First-principles data

compound & symmetry & theory & energy spacing of the two uppermost valence bands [eV] \\
\hline
LuCsS$_2$ & R$\bar{3}$m & r²SCAN+rVV10 & 0.00 \\
VNbCu$_6$Te$_8$ & P$\bar{4}$2m & r²SCAN+rVV10 & 0.00 \\
Ge$_2$IF$_3$ & C222$_1$ & r²SCAN+rVV10 & 0.10 \\
Li4ZnBr6 & Cc & r²SCAN+rVV10 & 0.00 \\
MgCu$_2$S$_2$ & P$\bar{3}$m1 & r²SCAN & 0.08 \\
C13H13BrO3 & Cc & r²SCAN+rVV10 & 0.00 \\
Ho2S3 & P21/m & r²SCAN & 0.12 \\
Ga$_2$AgNaS$_4$ & I$\bar{4}$ & r²SCAN & 0.32 \\